Formula & Space group & Case & Method & Result \\
\hline
In2Te3 & Fdd2 & on the lattice of Sb2Te3 & DFT-PBEsol & average nearest-neighbor distance ⟨d_NN⟩ 2.952 Å; average distance from the In site to its 6 nearest neighbors 3.059 Å \\
ordered Cs₀.₅K₀.₅HCl₂ & I422 & at the lattice parameters of CsKH₂Br₄ & hybrid DFT (HSE06) & average nearest-neighbor distance ⟨d_NN⟩ 2.095 Å; average distance from the Cl site to its first coordination shell 1.559 Å \\
Sn₂HfS₆ & C2/m & at the lattice parameters of HfSn₂Se₆ & r2SCAN+D3(BJ) & average nearest-neighbor distance ⟨d_NN⟩ 2.592 Å; average distance from the S site to its 3 nearest neighbors 2.605 Å \\
calcium nitride chloride (Ca₂NCl) & R-3m & [1-100]–[11-20] shear strain: +1.5% & DFT-PBEsol & average nearest-neighbor distance ⟨d_NN⟩ 2.534 Å; distance from chlorine to the closest atom in its first coordination shell 2.916 Å; maximum first-shell bond length around chlorine 2.932 Å \\